compound  case  method  remark  result
α-cristobalite SiO2(101) with 4.9 single silanols per nm²  band of the Si-O stretch of O bonded to Ru and Si (one mode per cell) at the reacting site after the step O-H* + Ru(EtCp)(dmpd) → O-Ru(EtCp)* + Hdmpd (dmpd = 2,4-dimethylpentadienyl), 1.6 nm² cell  r2SCAN+rVV10  not checked against measurements; the product may have lower forms  IR intensity per cell from the dynamic dipole normal to the surface 200 km/mol
gas-phase dissociative electron attachment e⁻ + CoMe(CO) → CoMe⁻ + CO  -  B2GP-PLYP-D3(BJ)//ωB97X-D3(BJ)  not checked against measurements; a ground state's spin is unsure  0 K thermochemical limit for the reaction 1.54 eV
aqueous cleavage of the Al-O bond of [Al(OH)3-OSi(OH)3]⁻ (a cluster model of a silicate of Al) by HF with H3O⁺  microsolvated by 3 additional H2O, c(preassociated etchant) = 1 mol/L, entering ligand first adds to the metal center  r2SCAN-D4/SMD//B3LYP-D4  this method missed its lab check; includes the metal's uptake of water; the metal may hold too few waters; forms with a further bridge, which can be much lower, were left out  reactant-complex free energy at 25 °C, referenced to the free reactants -48.5 kJ/mol; activation free energy from the separated reactants to the first transition state (Al–F bond formation) at 25 °C -17.5 kJ/mol; Gibbs free energy at 25 °C of intermediate Int1 (after the metal binds a new ligand other than water, before bond cleavage) referenced to the infinitely separated reactants -79.1 kJ/mol; G_rel of intermediate 2 after coordination of a new non-water ligand to the metal and before bond cleavage (25 °C, reference: separated reactants) -53.5 kJ/mol; TS3 free energy vs. free reactants (Al-O bond rupture, 25 °C) -37.9 kJ/mol; G_rel of the product complex (25 °C, reference: infinitely separated reactants) -64.7 kJ/mol
Mo deposition on an Mo(110) substrate by thermal ALD with sequential exposures to MoOCl4 and then HCOOH  doses: 10 Pa for 2 s then 100 Pa for 10 s, with 5 s purges  a mean-field microkinetic model on rev-vdW-DF2 (worse than guessing on published processes)  this model missed its lab check; saturation is unsure, as dense layers rebuild the surface; no growth of Mo, with solid MoCl2 favoured; that may be false, as this functional puts deposition too far uphill; not yet steady  net Mo gain per ALD cycle at a substrate temperature of 100 °C 0.00 atoms/nm²
the aqueous equilibrium [Mn(H2O)6]³⁺ ⇌ [Mn(OH)(H2O)5]²⁺ + H⁺  -  ωB97M-V/C-PCM//B3LYP-D4 with no outer waters and a literature proton hydration energy  the same calculation in ωB97M-V/SMD missed its lab check  pKa (25 °C) -22.7
dissociation of TiCl2(NH3)⁻ into TiCl(NH3)⁻ and Cl in the gas phase  -  ωB97M-V//ωB97X-D3(BJ)  not checked against measurements; a ground state's spin is unsure; spin-contaminated  dissociation energy (T = 0 K) 5.00 eV
180° DW on (100) in tetragonal PbTiO3  held at its room-temperature lattice  r2SCAN+rVV10  not checked against measurements  EDW 187.8 mJ/m²; domain-wall motion barrier per unit wall area 94.4 mJ/m²; domain-to-domain polarization change, ΔP 183.5 μC/cm²; domain-wall expansion (wall-normal) -1 pm; largest Bloch-like polar displacement in the wall 0.240 Å
dissociation of SF2Br⁻ into SFBr⁻ and F in the gas phase  -  ωB97M-V//ωB97X-D3(BJ)  not checked against measurements  dissociation energy (T = 0 K) 3.82 eV